Computed values

| formula | space group | system | method | remark | highest-frequency Γ mode without LO–TO splitting [cm⁻¹] |
|---|---|---|---|---|---|
| V₂W₃C₂N₃ | P6̄m2 | - | PBEsol | without LO-TO splitting | 716 |
| BaPdPbSi₂ | I4mm | fixed BaPdGeSi₂ cell | SevenNet-l3i5 (machine-learned potential) | without LO-TO splitting | 333 |
| Zn₃Se₂Te | Imm2 | +3% biaxial (001) strain at constant perpendicular cell length | PBEsol | without LO-TO splitting | 196 |
| BaIn2O4 | Fd-3m | at 3 GPa | PBEsol | without LO-TO splitting | 597 |
| Y₂AuGe | Amm2 | - | PET-OMat-S (machine-learned potential) | without LO-TO splitting | 175 |
| WRh | Pmma | - | HISS | without LO-TO splitting | 226 |
| PbCdSSe | C2/m | - | LDA | without LO-TO splitting | 209 |
| Ge4SF6 | R3 | at 4.5 GPa | rVV10 | without LO-TO splitting | 421 |
| Ta₂Mo₃N₅ | P6̄m2 | - | PET-OMat-S (machine-learned potential) | without LO-TO splitting | 599 |
| YPd3P | I4mm | - | r2SCAN | without LO-TO splitting | 400 |
| TlGaF₄ | P4/mmm | - | PBEsol | without LO-TO splitting | 616 |
| YPdIn | P-62m | - | r2SCAN | without LO-TO splitting | 169 |
| Hf3CO2 | Immm | - | PBEsol | without LO-TO splitting | 700 |
| IrPSe | P2₁3 | - | LDA | without LO-TO splitting | 428 |
| CsZnI3 | Cmc21 | - | PET-MAD-S 1.6 (machine-learned potential) | without LO-TO splitting | 200 |
| CsPdCl₃ | C2/m | fixed CsPdBr₃ cell | PBEsol | without LO-TO splitting | 342 |